DFT results

r2SCAN run on CaMgCdF6 (space group P42nm) finished: electron mass (in the ab plane) = 0.61 m_e, electron mass (along c) = 0.59 m_e
r2SCAN run on wurtzite boron nitride finished: electron mass (in the ab plane) = 0.50 m_e, electron mass (along c) = 0.30 m_e
r2SCAN+rVV10 run on NiMn2Te2 (space group Ibam) finished: electron mass (along c) = 0.91 m_e, electron mass (along b) = 1.9 m_e, electron mass (along a) = 12 m_e
r2SCAN+rVV10 run on AgGeO3 (space group Pmma, #51) finished: electron mass (along b) = 0.91 m_e, electron mass (along a) = 1.9 m_e, electron mass (along c) = 8.9 m_e